First-principles data

PBEsol+SOC gives Ir4PdPt3 in I4/mmm (on the lattice of Co4PdPt3) a density of states within about 0.2 eV of the Fermi energy of 1.154 states/eV per atom. r2SCAN gives BaAg4As2 in R-3m a lowest optical phonon frequency at Γ (imaginary shown as negative) of 34.32 cm⁻¹.